| Formula | Symmetry | Case | Theory | Remark | Result |
|---|---|---|---|---|---|
| zinc-blende boron phosphide | F-43m | +1.5% shear strain between [110] and [001] | mBEEF | - | energy relative to the unstrained cell 1.657 meV/atom; shear stress 3.072 GPa |
| trinickel silicide | Pm-3m | - | WC | - | density of states within about 0.2 eV of the Fermi level 0.555 states/eV per atom; mean Fermi velocity 1.506 10⁵ m/s |
| Al1 Pt2 Sr1 | R-3m | - | LDA | - | density of states within about 0.2 eV of the Fermi level 0.363 states/eV per atom; mean Fermi velocity 6.204 10⁵ m/s |
| La6LuScO2 | Fm-3m | +1% biaxial strain in the (001) plane | r2SCAN | - | density 6.538 g/cm³; mean distance to the nearest neighbour 2.788 Å; shortest distance from Lu to its first shell of neighbours 3.642 Å; longest distance from Lu to its first shell of neighbours 3.675 Å; strain normal to the (001) plane -0.867 % |
| Mo3 S7 Se1 Sn1 | P3m1 | - | BEEF-vdW | - | volume 21.1 Å³ per atom |
| Cl2 Pt1 S2 | C2/m | +2.4% uniaxial strain along [010] | PET-MAD-S 1.6+D3(BJ) (machine-learned potential) | - | volume 20.9 Å³ per atom |
| Hg1 Mg1 Te2 | P-4m2 | +1% biaxial strain in the (001) plane | HSE06 | - | volume 34.7 Å³ per atom |
| As1 Ca1 Mg1 P1 Sr1 | Cmc21 | at 0.5 GPa | r2SCAN | - | lowest optical phonon at the zone centre (negative if imaginary) 83.23 cm⁻¹ |
| Bi1 Fe1 O6 Pb1 Sr1 | F-43m | - | PBEsol+DMFT | not the ground state; doubtful: the result may owe much to the strain of another method's geometry | largest lasting moment of a d shell in the paramagnet 3.310 μB; largest instantaneous moment of a d shell 3.520 μB |
| Be4 O3 Se1 | P-43m | - | LDA | - | volume 8.9 Å³ per atom |
| Pb2 S1 Se1 Sn2 Te2 | Cm | - | GLLB-SC | - | electron effective mass 0.17 electron masses |
| Br4 Cs2 Pb1 | C2/m | +2% biaxial strain in the (010) plane, other dimensions held | DD-RSH-CAM | - | calculated smallest direct gap 5.252 eV |
| C2 Hf1 Sc2 | Immm | - | rev-vdW-DF2 | - | density of states within about 0.4 eV of the Fermi level 0.425 states/eV per atom |
| La4Pt4I3Br | Cm | - | r2SCAN+D3(BJ) | - | hole mass (harmonic mean over directions) 0.804 m_e; highest zone-centre vibration of the computed cell 170.7 cm⁻¹; energy of mixing from LaPtI and LaPtBr in the P-3m1 structure 1.722 meV/atom |
| Ga1 Ti3 Zn2 | P4/mmm | - | r2SCAN | - | density of states within about 0.2 eV of the Fermi level 0.898 states/eV per atom |
| Ag1 Al1 Ti6 | P-6m2 | - | PET-OMat-S (machine-learned potential) | - | elastic constant C44 47.45 GPa; Poisson's ratio (Hill average) 0.304; longitudinal speed of sound in a polycrystal 5.724 km/s; transverse speed of sound in a polycrystal 3.036 km/s; elastic Debye temperature 392.8 K |